When RhBaP (P2_13) is calculated with r²SCAN, the reflectance at 450 nm is 44 %, the reflectance at 550 nm is 48 %, the reflectance at 633 nm is 47 % and the reflectance at 650 nm is 44 %. We ran r²SCAN on Ga2Pt3Sc (P6_3/mmc) and found that its reflectance at 450 nm is 43 %, its reflectance at 550 nm is 39 %, its reflectance at 633 nm is 46 % and its reflectance at 650 nm is 48 %. We ran r2SCAN+rVV10 on SbSe (P-3m1) and found that its reflectance at 450 nm is 62 %, its reflectance at 550 nm is 60 %, its reflectance at 633 nm is 56 % and its reflectance at 650 nm is 56 %. We ran r²SCAN on AlAu8Ag2 (C2/m) and found that its reflectance at 450 nm is 44 %, its reflectance at 550 nm is 75 %, its reflectance at 633 nm is 87 % and its reflectance at 650 nm is 87 %. When Li2PdCl5 (Cmcm) is calculated with r2SCAN+rVV10, the reflectance at 450 nm is 21 %, the reflectance at 550 nm is 28 %, the reflectance at 633 nm is 37 % and the reflectance at 650 nm is 38 %. When InCu2Th (P6_3/mmc) is calculated with r²SCAN, the reflectance at 450 nm is 52 %, the reflectance at 550 nm is 54 %, the reflectance at 633 nm is 63 % and the reflectance at 650 nm is 64 %. We ran r²SCAN on Al4PtLa (Cmcm) and found that its reflectance at 450 nm is 55 %, its reflectance at 550 nm is 56 %, its reflectance at 633 nm is 60 % and its reflectance at 650 nm is 60 %. When SnZn3Ca4 (R-3m) is calculated with r²SCAN, the reflectance at 450 nm is 52 %, the reflectance at 550 nm is 56 %, the reflectance at 633 nm is 58 % and the reflectance at 650 nm is 58 %. We ran r²SCAN on ordered In0.25Ga0.5Al0.25 (P4/mmm) and found that its reflectance at 450 nm is 93 %, its reflectance at 550 nm is 93 %, its reflectance at 633 nm is 93 % and its reflectance at 650 nm is 92 %. When Cu2RhSr (R3m) is calculated with r²SCAN, the reflectance at 450 nm is 51 %, the reflectance at 550 nm is 51 %, the reflectance at 633 nm is 48 % and the reflectance at 650 nm is 47 %. When Co6VSi (P4/mmm) is calculated with r²SCAN, the reflectance at 450 nm is 58 %, the reflectance at 550 nm is 65 %, the reflectance at 633 nm is 65 % and the reflectance at 650 nm is 66 %. We ran r²SCAN on CuCaBaGe3 (Fmmm) and found that its reflectance at 450 nm is 41 %, its reflectance at 550 nm is 46 %, its reflectance at 633 nm is 45 % and its reflectance at 650 nm is 45 %. When SnGa2Rh5La2 (P4/mbm) is calculated with r²SCAN, the reflectance at 450 nm is 42 %, the reflectance at 550 nm is 52 %, the reflectance at 633 nm is 54 % and the reflectance at 650 nm is 53 %. We ran r²SCAN on GaSr2Ge (Amm2) and found that its reflectance at 450 nm is 45 %, its reflectance at 550 nm is 42 %, its reflectance at 633 nm is 46 % and its reflectance at 650 nm is 45 %. When Ru2Ag3LiO6 (C2/m) is calculated with r²SCAN, the reflectance at 450 nm is 34 %, the reflectance at 550 nm is 33 %, the reflectance at 633 nm is 33 % and the reflectance at 650 nm is 32 %. When In2ScLa (P4/mmm) is calculated with r²SCAN, the reflectance at 450 nm is 56 %, the reflectance at 550 nm is 61 %, the reflectance at 633 nm is 59 % and the reflectance at 650 nm is 58 %.